Computed values

We ran r²SCAN + harmonic transition-state theory on boron hopping between interstitial positions in Mo3Al in Pm-3n, cubic (B2H6/H2 atmosphere at 1 bar per gas, treated as a dilute solid solution with no compound precipitation) (remark: not checked against measurements) and found that its log10 of the permeability in atoms/(m s) (100 °C) is -12.6, its log10 of the permeability in atoms/(m s) (400 °C) is 5.4 and its log10 of the permeability in atoms/(m s) (800 °C) is 13.8.
We ran HSE06 on a defect pair of gold on a lattice site and an interstitial lithium atom in diamond cubic Si in Fd-3m, cubic (charge +1, spin 3/2, about C3v symmetry, nucleus: Si with 4 Si at 2.34 to 2.40 Å and 1 Li at 2.45 Å, 4.02 Å from the atom with the most spin, mean of 3 alike) (remark: the ground state is unsure; the isotropic part lacks core polarization) and found that its isotropic ²⁹Si hyperfine coupling a is -1.53 MHz and its axial ²⁹Si hyperfine coupling b (A∥ = a + 2b) is -1.76 MHz.